NiZn5 in Amm2
functional: DFT (r2SCAN)
real part of the dielectric function at 633 nm: 1.4
Im(ε) at 633 nm: 24

ZrAgSi in P-6m2
functional: DFT (r2SCAN)
real part of the dielectric function at 633 nm: 3.8
Im(ε) at 633 nm: 19

Zr3Ti2Ge3 in P63/mcm
functional: DFT (r2SCAN)
real part of the dielectric function at 633 nm: 8.8
Im(ε) at 633 nm: 24

Y2Ir4AlSi3 in P-4m2
functional: DFT (r2SCAN)
real part of the dielectric function at 633 nm: -0.12
Im(ε) at 633 nm: 16

La2AuZn4Ge3 in P-4m2
functional: DFT (r2SCAN)
real part of the dielectric function at 633 nm: 3.6
Im(ε) at 633 nm: 25

WRh2Zn2 in Cmmm
functional: DFT (r2SCAN)
real part of the dielectric function at 633 nm: -4.6
Im(ε) at 633 nm: 33

CaY2Ge2 in P4/mbm
functional: DFT (r2SCAN)
real part of the dielectric function at 633 nm: 8.2
Im(ε) at 633 nm: 18

Ni8AlB2 in C2/m
functional: DFT (r2SCAN)
real part of the dielectric function at 633 nm: -7.8
Im(ε) at 633 nm: 18

Ca3Sc2HfAs6 in C2/m
functional: DFT (r2SCAN)
real part of the dielectric function at 633 nm: 3.6
Im(ε) at 633 nm: 9.8

ScPt2Cu in I4/mmm
functional: DFT (r2SCAN)
real part of the dielectric function at 633 nm: 2.9
Im(ε) at 633 nm: 27

ScRuPtGa in F-43m
functional: DFT (r2SCAN)
real part of the dielectric function at 633 nm: 1.4
Im(ε) at 633 nm: 17

ScFe3C in Pm-3m
functional: DFT (r2SCAN)
real part of the dielectric function at 633 nm: 6.0
Im(ε) at 633 nm: 15

Sr2NiBiN in P4/mmm
functional: DFT (r2SCAN)
real part of the dielectric function at 633 nm: 4.8
Im(ε) at 633 nm: 4.3

HfV4In in F-43m
functional: DFT (r2SCAN)
real part of the dielectric function at 633 nm: -2.5
Im(ε) at 633 nm: 26

Mg3AgGa2 in P4/mmm
functional: DFT (r2SCAN)
real part of the dielectric function at 633 nm: -21
Im(ε) at 633 nm: 8.2

ScZr2Ge2 in P4/mbm
functional: DFT (r2SCAN)
real part of the dielectric function at 633 nm: 8.0
Im(ε) at 633 nm: 17